Task: estimate the harmonic transition-state theory on r²SCAN+rVV10//rev-vdW-DF2 result for cyclopentadiene dehydrogenation (CpH* → (Cp)* + H*) on Si-terminated NiSi2(111) (remark: the same calculation in rev-vdW-DF2 missed its lab check on barriers).
Answer: log10 of the forward rate constant in s⁻¹ (200 °C) 1.7, log10 of the forward rate constant in s⁻¹ (300 °C) 3.9, log10 of the forward rate constant in s⁻¹ (400 °C) 5.5, log10 of the backward rate constant in s⁻¹ (300 °C, per site at unit coverages) 4.3 and log10 of the reaction probability per collision from the gas (300 °C) -0.6

Task: estimate the transition-state theory on rev-vdW-DF2//r²SCAN+rVV10 result for (cyclopentadienyl)tris(dimethylamido)hafnium adsorbed on a full inhibitor layer of (dimethylamino)trimethylsilane (bound by SiMe3(NMe2) + H* → SiC3H9* + C2H7N; 2.8 per nm²), less one molecule per cell, on a-SiO2 (4.1 OH/nm²) (1.45 nm² cell) (remark: not checked against measurements; one patch of a glass that a learned potential made; the slab has a lower form; with estimated vibrations).
Answer: log10 of the rate constant of molecular desorption in s⁻¹ (150 °C) 12.2

Q: What does r²SCAN+rVV10 on rescaled rev-vdW-DF2 geometries give for Si-terminated PtSi(011) with one Pt atom 1.0 Å below the surface replaced by Ga (axes b < a < c, Ga relaxes off the site) (remark: the same calculation in rev-vdW-DF2 missed its lab check on pure metals)?
A: The substitution energy (Ga taken from gaseous GaH3 minus 3/2 H2, Pt returned to solid Pt) is 0.01 eV and the segregation energy (from the like site 4.0 Å deep, negative if this site is favored) is -1.20 eV.

Q: What does scalar-relativistic Hartree-Fock give for an isolated pair of neutral Ar and Sc atoms (lowest electronic state found, classical scattering by the repulsive part of the potential, by centre-of-mass energy) (remark: not checked against measurements)?
A: The momentum-transfer cross section (at 100 eV) is 3.73 Å², the momentum-transfer cross section (at 300 eV) is 2.04 Å², the momentum-transfer cross section (at 1000 eV) is 0.945 Å² and the momentum-transfer cross section (at 3000 eV) is 0.414 Å².

Q: What does DFT-r2SCAN give for P at the Σ5 symmetric tilt grain boundary on the (310) plane with [001] tilt axis in fcc Rh (one solute atom per 0.91 nm²) (remark: not checked against measurements)?
A: The free-surface segregation energy from a substitutional site in bulk Rh (negative if bound) (solute at its most stable site on either fracture surface) is -2.62 eV.

Q: What does detailed balance with unit sticking on rev-vdW-DF2 give for CH3C(CH3)NH on the mixed nitrogen/titanium-terminated TiN (100) surface (remark: this method missed its lab check on binding energies)?
A: The log10 of the desorption rate constant in s⁻¹ (200 °C) is 6.6, the log10 of the desorption rate constant in s⁻¹ (300 °C) is 8.3 and the log10 of the desorption rate constant in s⁻¹ (400 °C) is 9.5.

Q: What does ωB97M-V//ωB97X-D3(BJ) give for the gas-phase dissociation V(NMe2)⁺ → V + NMe2⁺ (remark: not checked against measurements; a ground state's spin is unsure; the ion is taken intact, though it has a lower isomer)?
A: The dissociation energy at 0 K is 5.53 eV.

Task: estimate the PBEsol ΔSCF on r²SCAN+rVV10 geometries result for a C atom (bonded to H, 2 C and Co; one of 9 alike) of intact adsorbed CoCp2 on Ru(0001), with a quarter layer of O in hcp hollows (2×2) (coverage 0.99 per nm²) (remark: not checked against measurements; the hole is probably overscreened in this small cell).
Answer: core-level C 1s binding-energy shift (relative to C bonded to 4 H in gaseous CH4, after adding the adsorbate-free surface's work function) -0.20 eV

Task: estimate the LAK ΔSCF on r²SCAN geometries result for a Hf atom (bonded to 5 O at 1.96 to 2.69 Å and 1 Pt at 2.62 Å; 2.5 Å into the monoclinic HfO2(010) from the electrode's outer plane) in a stack of monoclinic HfO2(010) between Pt(111) electrodes (remark: atoms' shifts narrowly missed their lab check; one small model of the interface; the shift's zero is unsure by a few tenths of an eV; the frozen core made Hf's shifts 21% too large in test molecules).
Answer: core-level Hf 4f binding-energy shift (relative to the mean line 3 to 5.5 Å from the metal in the monoclinic HfO2(010)) -0.79 eV

Task: estimate the HSE06 on r²SCAN geometries result for an O atom (bonded to 4 In; 3.34 Å from the defect) at interstitial H (charge +1; as a hydroxyl; nearest metals Zn at 2.5 Å, In at 2.6 Å, Ga at 2.6 Å, In at 2.7 Å and In at 3.0 Å) in amorphous In-Ga-Zn oxide (In:Ga:Zn = 4:1:1) (remark: such values missed their lab check; a learned potential made the glass).
Answer: quadrupole coupling C_Q of ¹⁷O -2.76 MHz

Task: estimate the transition-state theory on optB88-vdW//r²SCAN+rVV10 result for MoO2Cl2 adsorbed on a full inhibitor layer of acetic acid (bound by AcOH → C2H3O* + O* + ½ H2; 3.9 per nm²), less one molecule per cell, on bare molybdenum(110) (1.54 nm² cell, gas at 10 Pa) (remark: not checked against measurements; with estimated vibrations).
Answer: log10 of the equilibrium fractional coverage by the intact molecule, ignoring reactions (400 °C) 0.0

Task: estimate the optB88-vdW//rev-vdW-DF2 result for the reaction Al(CH3CH(CH2)CH3)2(CH3)* → Al(CH3CH(CH2)CH3)(CH3)* + CH3CH(CH2)CH3* on Al-terminated Al3Ta(110) (remark: the same calculation in rev-vdW-DF2 missed its lab check; a bond is so stretched that an adsorbate may be little more than its pieces; the saddle has no imaginary mode on a rigid slab; the path may not begin at the reactant's pose).
Answer: activation barrier from the adsorbed reactant 0.34 eV

Q: What does DFT-PBEsol give for the band of the rock of CH3 bonded to Si (the highest in wavenumber of 3 such; 3 modes per cell) at the reacting site after the step N-H* + SiMe3(NMe2) → N-SiMe3* + HNMe2 on NH2/H-terminated AlN(10-10) (one NH2 on each surface Al, one H on each surface N) (0.9 nm² cell) (remark: not checked against measurements; the product may have lower forms; rough, from few k-points)?
A: The infrared intensity (per cell, summed over both in-plane directions) is 360 km/mol.

Task: estimate the transition-state theory on r²SCAN+rVV10 result for dichlorobis(cyclopentadienyl)hafnium adsorbed on Mo native oxide, modeled as a-MoO3 with 4.1 OH/nm² (1.46 nm² cell) (remark: not checked against measurements; one patch of a glass that a learned potential made).
Answer: Arrhenius activation energy of molecular desorption (250 °C) 0.94 eV, log10 of the prefactor of molecular desorption in s⁻¹ (250 °C) 18.4, log10 of the rate constant of molecular desorption in s⁻¹ (150 °C) 7.2, log10 of the rate constant of molecular desorption in s⁻¹ (250 °C) 9.3, log10 of the rate constant of molecular desorption in s⁻¹ (350 °C) 10.8 and log10 of the rate constant of molecular desorption in s⁻¹ (450 °C) 11.8

Q: What does PBEsol (partly with r²SCAN force constants) + T-matrix and Boltzmann transport give for the Mn interstitial in cubic diamond (carbon) (charge +1, no free-carrier scattering) (remark: the same calculation in r2SCAN missed its lab check on dopants that give free carriers; rough, as it's largely extrapolated to long waves; from a small supercell, whose images affect the defect strongly; rough, as a distortion around the defect is nearly unstable)?
A: The lattice thermal conductivity at 300 K (1e21 defects/cm³) is 84.4 W/(m K).

Q: What does DFT-r2SCAN give for a S-for-O substitution in monoclinic zirconium dioxide (P2_1/c, #14) (on the O site with 3 Zr neighbours at a mean 2.09 Å, net spin 0 μB at charge +2 and 1 μB at charge +1) (remark: it has rearranged away from the named sites; one charge is never the lowest (negative U); this method missed its lab check)?
A: The transition level above valence band (+2/+1) is 1.78 eV and the transition level below conduction band (+2/+1) is 2.38 eV.

Task: estimate the r²SCAN + T-matrix and Boltzmann transport result for a Be-for-Zn substitution in ZnO (zinc oxide) (neutral, 1e20 defects/cm³) (remark: this method missed its lab check).
Answer: mean phonon-defect scattering rate (1.5 THz) 2.1 ns⁻¹, mean phonon-defect scattering rate (2 THz) 5.2 ns⁻¹, mean phonon-defect scattering rate (3 THz) 29 ns⁻¹ and mean phonon-defect scattering rate (4 THz) 44 ns⁻¹

Q: What does optB88-vdW//rev-vdW-DF2 give for the reaction IrCl* → Ir* + Cl* on Ir(111) precovered with 7.8 CO per nm² (1.03 nm² cell) (remark: this method puts whole depositions too far uphill; the layer rearranges into a higher form than its reference, and a lower one may exist)?
A: The reaction energy (each species adsorbed separately) is 0.77 eV.

Task: estimate the r²SCAN+rVV10 result for Si2H6 on the bare titanium (0001) surface (coverage 0.84 per nm², reacted: split into Si2H2 (on Ti) and 4 × H (on Ti), 4 Si-H bonds opened) (remark: this method missed its lab check; the slab's magnetism is unchecked; the slab's magnetism is probably much exaggerated).
Answer: reactive adsorption energy from the gas (negative if exothermic) -7.19 eV

Task: estimate the DFT-PBEsol result for diffusion of the Be_Ga-V_Ga complex in beta-gallium(III) oxide (path: the lowest for long-range travel along one line, charge -4) (remark: the pair may not be bound; a rival form or path lies close; not checked against measurements).
Answer: lowest principal value of the saddle's elastic dipole less the ground state's orientation average (positive if it expands the crystal) -3.6 eV, middle principal value of the saddle's elastic dipole less the ground state's orientation average (positive if it expands the crystal) 1.9 eV and highest principal value of the saddle's elastic dipole less the ground state's orientation average (positive if it expands the crystal) 8.8 eV

Q: What does r²SCAN+rVV10 give for Ca/Si co-substituted wurtzite GaN with cation-site fractions of 8.33% Ca and 8.33% Si ((0001) film at +2% biaxial strain, one quasi-random Ga40Ca4Si4N48 cell)?
A: The effective coordination number of N is 3.6 and the mean bond length of N is 1.944 Å.

Q: What does r²SCAN+rVV10//rev-vdW-DF2 give for a layer of atomic hydrogen adsorbed on silicon-terminated HfSi(210) (cell axes ordered b < c < a) (1.07 nm² cell) (remark: not checked against measurements; lies above a mixture of thinner and denser layers in rev-vdW-DF2)?
A: The mean formation energy per adsorbate (9.4 per nm², against H2(g)) is -0.19 eV.

Task: estimate the DFT-r2SCAN result for F occupying the oxygen site in amorphous 2:1:2 In-Ga-Zn oxide (at an O site originally bonded to Zn at 1.93 Å, Zn at 1.93 Å, In at 2.16 Å, In at 2.22 Å, Fermi level at the conduction band minimum, against ½F2 and ½O2) (remark: a learned potential made the glass; not checked against measurements; one site in one model).
Answer: formation energy (charge +1) -0.90 eV

Task: estimate the transition-state theory with Eckart tunneling on r²SCAN-D4//ωB97X-D3(BJ) result for the silyl-transfer reaction Hf(CH3O)4 + SiH4 → Hf(CH3O)3(SiH3) + CH3OH in the gas phase (remark: not checked against measurements).
Answer: log10 of the rate constant in cm³ molecule⁻¹ s⁻¹ (100 °C, high-pressure limit) -31.4, log10 of the rate constant in cm³ molecule⁻¹ s⁻¹ (200 °C, high-pressure limit) -27.2, log10 of the rate constant in cm³ molecule⁻¹ s⁻¹ (300 °C, high-pressure limit) -24.4 and log10 of the rate constant in cm³ molecule⁻¹ s⁻¹ (400 °C, high-pressure limit) -22.4

Task: estimate the DFT-r2SCAN result for m-HfO2 (P21/c) (stress-free).
Answer: calculated band gap 4.6 eV

Task: estimate the PBE0-D3(BJ)/SMD//B3LYP-D4 with no outer waters result for the complexation equilibrium [Pb(H2O)6]²⁺ + C3H3N2⁻ ⇌ [Pb(C3H4N2)(OH)(H2O)2]⁺ + 3 H2O in water (ligand, in any protonation state: pyrazole) (remark: the same calculation in ωB97M-V/SMD missed its lab check; the method's mean absolute error on like measurements is 8.8 log units).
Answer: log10 of the binding constant at 25 °C 16.8

Task: estimate the PBEsol on HSE06 geometries result for a vacancy on the Zn sublattice paired with a vacancy on the O sublattice in InGaZnO4 (IGZO) (P2/m, #10) (Ga and Zn ordered in rows, charge +1, spin 1/2, on the O site with 2 Ga and 2 Zn at a mean 1.99 Å, about C1 symmetry, nucleus: O with 1 Zn at 2.03 Å and 3 In at 2.13 to 2.17 Å, 2.73 Å from the atom with the most spin).
Answer: isotropic ¹⁷O hyperfine coupling a 0.64 MHz, axial ¹⁷O hyperfine coupling b (A∥ = a + 2b) -11.1 MHz, quadrupole coupling eQVzz/h of ¹⁷O -0.74 MHz and net spin on the atom (in its Voronoi cell) 0.066 electrons

Q: What does r²SCAN + spin-orbit coupling give for Li2AgAl (F-43m, #216) (remark: not checked against measurements)?
A: The squared Drude plasma energy is 60.5 eV².

Q: What does B3LYP-D4/C-PCM with no outer waters give for the [Ag(HSO4)(H2O)3] species in an aqueous medium (roughly tetrahedral, singlet, ligand bound by 1 sulfuryl O, protonated at sulfuryl O; ligand, in any protonation state: sulfate)?
A: The O-H bond length of the most positive H is 0.971 Å, the zero-point energy is 263.9 kJ/mol and the coordination number of Ag is 4.

Task: estimate the r²SCAN-D4//ωB97X-D3(BJ) result for gaseous ZrCp(NH2)3 (name: triamido(cyclopentadienyl)zirconium) (remark: not checked against measurements).
Answer: vertical ionization energy 7.94 eV and adiabatic ionization energy 7.47 eV

Task: estimate the ωB97X-D3(BJ) result for gaseous IrI4⁻ (triplet, anion of: iridium tetraiodide) (remark: a ground state's spin is unsure).
Answer: Hirshfeld charge on the Ir atom 0.02 e, Hirshfeld charge on each I atom -0.26 e, Hirshfeld spin population on the Ir atom 1.39 and Hirshfeld spin population on each I atom 0.15

Q: What does RPBE//rev-vdW-DF2 give for the reaction Co(iPr-dad)2(g) + 2 SiH3N(CH3)2(g) → CoSi2(s) + 2 HN(CH3)2(g) + 10/3 CH3CCH(g) + 2 CH3CN(g) + C2H4(g) + 19/3 H2(g) + N2(g) (iPr-dad: 1,4-diisopropyl-1,4-diazabutadiene) (remark: this method missed its lab check, putting depositions too far uphill)?
A: The electronic reaction energy is 6.82 eV, the reaction free energy with each gas at 1 bar (200 °C) is -3.62 eV, the reaction free energy with each gas at 1 bar (300 °C) is -5.48 eV and the reaction free energy with each gas at 1 bar (400 °C) is -7.35 eV.